Computed values

| Compound | Symmetry | System | Method | Remark | Compression modulus [GPa] | experiment |
|---|---|---|---|---|---|---|
| tetragonal In2AlP3 | I-4m2, tetragonal | fixed In2AlAs3 cell | PET-OMat-S (machine-learned potential) | - | 36 | - |
| trigonal WSSe | P-3m1, trigonal | - | rev-vdW-DF2 | - | 55 | - |
| zinc-blende BP | F-43m, cubic | - | DFT-PBE | - | 161 | bulk modulus = 173 GPa |
| monoclinic In4GeO8 | C2/m, monoclinic | - | MACE-MPA-0 (machine-learned potential) | - | 76 | - |
| cubic Au | Fm-3m, cubic | - | DFT (LDA) | - | 211 | bulk modulus = 173.2 GPa (fcc, 293 K) |
| tetragonal LaBiAl2O6 | P4/mmm, tetragonal | - | DFT (LDA) | - | 220 | - |
| rhombohedral ordered Sc0.8Al0.2N | R-3m, rhombohedral | - | MACE-MPA-0 (machine-learned potential) | - | 209 | - |
| monoclinic PdNi3Ge2Si2 | Pm, monoclinic | - | MACE-MPA-0 (machine-learned potential) | - | 140 | - |
| tetragonal Sc2ReO5 | P4/n, tetragonal | - | r2SCAN+D3(BJ) | doubtful: the cell is unstable against strain in DFT | 167 | - |
| Hg2SSe | P3m1 | - | DFT-PBE | - | 45 | - |
| WO3 | Pm-3m | - | DFT (r2SCAN) | - | 256 | WO3 (P21/c): bulk modulus = 27 GPa |
| zinc-blende Si0.5Ge0.5 | - | - | DFT (LDA) | - | 81 | - |
| rhombohedral ordered Sn0.75Si0.25O2 | R-3, rhombohedral | - | DFT-PBE | - | 212 | - |
| monoclinic ordered Zr0.25Ti0.75Si0.75Ge0.25 | Pm, monoclinic | - | PET-OMAD-S (machine-learned potential) | - | 138 | - |
| cubic Mg3NiO4 | Pm-3m, cubic | - | DFT (LDA) | not the ground state | 190 | - |
| monoclinic RuFe6 | C2/m, monoclinic | - | PET-OMat-S (machine-learned potential) | - | 141 | - |